First-principles data

At the r2SCAN+D3(BJ) level, ordered BeBr1.5Cl0.5 in Cm shows a cell length a of 11.64 Å, a b-axis length of 5.441 Å, a unit cell dimension c of 5.439 Å, a volumetric mass density of 3.193 g/cm³, an average nearest-neighbour interatomic distance of 2.107 Å and a ∠(a, c) of the conventional cell of 117.7 degrees.
In the lab, Ag (cubic close-packed, Fm-3m) shows a density of 10.5 g/cm³. At the DFT (PBE) level, Ag in C2/m shows a cell length a of 4.117 Å, a b-axis length of 4.174 Å, a unit cell dimension c of 2.909 Å, a volumetric mass density of 10.05 g/cm³, an average nearest-neighbour interatomic distance of 2.909 Å and a ∠(a, c) of the conventional cell of 134.5 degrees.
At the PBE+D3(BJ) level, an ultrathin sheet of ordered In0.5Ga0.5Se (bilayer, one layer rotated by 180°, Se directly above In) shows a cell length a of 3.890 Å, an average nearest-neighbour interatomic distance of 2.571 Å, a height difference Δz between the highest and lowest atoms of 13.33 Å and a distance between the centres of the two layers of 8.210 Å.
According to PBE+D3(BJ), an ultrathin sheet of TiSSe (bilayer, parallel stacking, Se over S) has a cell length a of 3.422 Å, an average nearest-neighbour interatomic distance of 2.453 Å, a height difference Δz between the highest and lowest atoms of 9.344 Å and a distance between the centres of the two layers of 6.346 Å.
At the DFT (r2SCAN) level, ordered PdGe0.5Si0.5 in Pmc2_1 shows a cell length a of 3.496 Å, a b-axis length of 6.214 Å, a unit cell dimension c of 5.698 Å, a volumetric mass density of 8.411 g/cm³, an average nearest-neighbour interatomic distance of 2.463 Å and a mean bond length at the Pd site for 6-fold coordination of 2.549 Å.
At the rev-vdW-DF2 level, a sheet of GeSb2S4 (two layers, turned 180°, S over S) shows a cell length a of 3.845 Å, an average nearest-neighbour interatomic distance of 2.656 Å, a height difference Δz between the highest and lowest atoms of 23.63 Å and a distance between the centres of the two layers of 13.59 Å.
At the DFT (PBEsol) level, Ni2PtCo in P2/m shows a cell length a of 4.373 Å, a b-axis length of 2.594 Å, a unit cell dimension c of 4.387 Å, a volumetric mass density of 13.11 g/cm³, an average nearest-neighbour interatomic distance of 2.542 Å and a ∠(a, c) of the conventional cell of 109.0 degrees.
At the rev-vdW-DF2 level, an ultrathin sheet of MoTe2 (bilayer, one layer rotated by 180°, Te at the hollow site) shows a cell length a of 3.550 Å, an average nearest-neighbour interatomic distance of 2.738 Å, a height difference Δz between the highest and lowest atoms of 10.87 Å and a distance between the centres of the two layers of 7.236 Å.
According to PBE+D3(BJ), an ultrathin sheet of GaInSTe (bilayer, one layer rotated by 180°, S directly above Te) has a cell length a of 3.983 Å, an average nearest-neighbour interatomic distance of 2.599 Å, a height difference Δz between the highest and lowest atoms of 13.98 Å and a distance between the centres of the two layers of 8.905 Å.
At the DFT (PBEsol) level, ordered Sn0.25Ge0.75Te in Cm shows a cell length a of 7.462 Å, a b-axis length of 4.227 Å, a unit cell dimension c of 14.15 Å, a volumetric mass density of 6.415 g/cm³, an average nearest-neighbour interatomic distance of 2.864 Å and a ∠(a, c) of the conventional cell of 100.8 degrees.
At the PBE+D3(BJ) level, an ultrathin sheet of BiSbTe3 shows a cell length a of 4.291 Å, an average nearest-neighbour interatomic distance of 3.051 Å and a height difference Δz between the highest and lowest atoms of 7.499 Å.
In experiments on GaTi2C (P63/mmc), a = 3.07, c = 13.52 Å (MAX phase). According to DFT (PBEsol), GaTi2C MAX phase has a cell length a of 3.045 Å, a unit cell dimension c of 13.30 Å, a volumetric mass density of 5.519 g/cm³, an average nearest-neighbour interatomic distance of 2.272 Å and a mean bond length at the Ga site for 12-fold coordination of 2.927 Å.
At the PBE+D3(BJ) level, ordered SnS1.5Se0.5 in P3m1 shows a cell length a of 3.708 Å, a unit cell dimension c of 11.77 Å, a volumetric mass density of 4.887 g/cm³, an average nearest-neighbour interatomic distance of 2.611 Å and a mean bond length at the Sn site for 6-fold coordination of 2.619 Å.
According to PBE+D3(BJ), an ultrathin sheet of Zn2PI (double layer, interlayer rotation 180°, I–I eclipsed across the interface) has a cell length a of 4.032 Å, an average nearest-neighbour interatomic distance of 2.405 Å, a height difference Δz between the highest and lowest atoms of 10.86 Å and a distance between the centres of the two layers of 7.038 Å.
According to DFT (PBE), CsK3Hg4Sb4 in P2/m has a cell length a of 8.512 Å, a b-axis length of 4.913 Å, a unit cell dimension c of 10.90 Å, a volumetric mass density of 5.606 g/cm³, an average nearest-neighbour interatomic distance of 3.177 Å and a ∠(a, c) of the conventional cell of 90.23 degrees.
According to PBE+D3(BJ), an ultrathin sheet of CdCl2 (bilayer, parallel stacking, Cl over Cd) has a cell length a of 3.850 Å, an average nearest-neighbour interatomic distance of 2.653 Å, a height difference Δz between the highest and lowest atoms of 8.798 Å and a distance between the centres of the two layers of 5.893 Å.
At the PBE+D3(BJ) level, an ultrathin sheet of In2Te3 (bilayer, parallel stacking, Te over Te) shows a cell length a of 4.194 Å, an average nearest-neighbour interatomic distance of 2.923 Å, a height difference Δz between the highest and lowest atoms of 17.84 Å and a distance between the centres of the two layers of 10.80 Å.
At the PBE+D3(BJ) level, an ultrathin sheet of PtO2 (double layer, interlayer rotation 180°, O–O eclipsed across the interface) shows a cell length a of 3.139 Å, an average nearest-neighbour interatomic distance of 2.046 Å, a height difference Δz between the highest and lowest atoms of 6.753 Å and a distance between the centres of the two layers of 4.852 Å.
According to PBE+D3(BJ), an ultrathin sheet of Sb2SeTe2 (bilayer, one layer rotated by 180°, Se over deeper-lying Te) has a cell length a of 4.164 Å, an average nearest-neighbour interatomic distance of 2.949 Å, a height difference Δz between the highest and lowest atoms of 17.28 Å and a distance between the centres of the two layers of 9.996 Å.
At the PBE+D3(BJ) level, an ultrathin sheet of TiTe2 (bilayer, one layer rotated by 180°, Te over deeper-lying Te) shows a cell length a of 3.664 Å, an average nearest-neighbour interatomic distance of 2.751 Å, a height difference Δz between the highest and lowest atoms of 10.17 Å and a distance between the centres of the two layers of 6.636 Å.
According to PBE+D3(BJ), an ultrathin sheet of TiSe2 (bilayer, one layer rotated by 180°, Se directly above Ti) has a cell length a of 3.476 Å, an average nearest-neighbour interatomic distance of 2.545 Å, a height difference Δz between the highest and lowest atoms of 9.218 Å and a distance between the centres of the two layers of 6.080 Å.
According to DFT (PBEsol), ZnCd2S3 in P3m1 has a cell length a of 4.000 Å, a unit cell dimension c of 9.907 Å, a volumetric mass density of 4.674 g/cm³, an average nearest-neighbour interatomic distance of 2.421 Å and a mean bond length at the S site for 4-fold coordination of 2.461 Å.
At the DFT (PBEsol) level, Ir2RuW in Pmm2 shows a cell length a of 2.739 Å, a b-axis length of 4.352 Å, a unit cell dimension c of 4.767 Å, a volumetric mass density of 19.57 g/cm³, an average nearest-neighbour interatomic distance of 2.685 Å and a mean bond length at the Ru site for 12-fold coordination of 2.712 Å.
According to rev-vdW-DF2, an ultrathin sheet of GeSb2Se4 (bilayer, one layer rotated by 180°, Se directly above Sb) has a cell length a of 3.998 Å, an average nearest-neighbour interatomic distance of 2.787 Å, a height difference Δz between the highest and lowest atoms of 23.76 Å and a distance between the centres of the two layers of 13.26 Å.